Calculated properties

r2SCAN meta-GGA run on fcc Rh Σ3(112)[1-10] symmetric tilt GB with P solute, solute coverage 1.41 atoms/nm² (remark: this method missed its lab check) finished: segregation energy from its most stable site in bulk Rh (negative if bound) (most stable site) = -1.41 eV